Simulation summary

crystal; system; theory; remark; total electron-impact ionization cross section Q_ion(8 eV) [Å²]; total electron-impact ionization cross section Q_ion(10 eV) [Å²]; total electron-impact ionization cross section Q_ion(12 eV) [Å²]; total electron-impact ionization cross section Q_ion(15 eV) [Å²]; total electron-impact ionization cross section Q_ion(20 eV) [Å²]; total electron-impact ionization cross section Q_ion(30 eV) [Å²]
gaseous HfF2(NMe2); name: (dimethylamido)difluorohafnium; binary-encounter-Bethe (BEB) theory on G0W0 levels//ωB97X-D3(BJ); not checked against measurements; 0.181; 0.660; 1.26; 2.37; 5.43; 9.94